DFT results

When Sr$_{2}$V(BO$_{3}$)$_{2}$ (R-3m, No. 166) is calculated with r2SCAN+U, the site-averaged V spin moment (incl. induced contributions) is 3 Bohr magnetons.
When ScTi$_{2}$Te$_{4}$ (scandium titanium telluride) (C2/m, No. 12) is calculated with DFT-r2SCAN, the site-averaged Ti spin moment (incl. induced contributions) is 1.37 Bohr magnetons.
We ran r2SCAN+U on perovskite HoCrO$_{3}$ and found that its site-averaged Cr spin moment (incl. induced contributions) is 3 Bohr magnetons.
We ran r2SCAN+U on Ti$_{2}$VO$_{4}$ (titanium vanadium oxide) (Fdd2, No. 43) and found that its site-averaged Ti spin moment (incl. induced contributions) is 1 Bohr magnetons and its site-averaged V spin moment (incl. induced contributions) is 3 Bohr magnetons.